An Y_i center in c-silicon (charge +2, spin 1/2, about C3v symmetry, nucleus: Si with 4 Si at 2.33 to 2.54 Å and 1 Y at 2.87 Å, 2.87 Å from the atom with the most spin, mean of 3 alike) was studied in PBEsol on HSE06 geometries (remark: the isotropic part lacks core polarization), where its isotropic hyperfine constant a(²⁹Si) equals -4.11 MHz and its ²⁹Si anisotropic hyperfine parameter b (with A∥ = a + 2b) equals -6.56 MHz.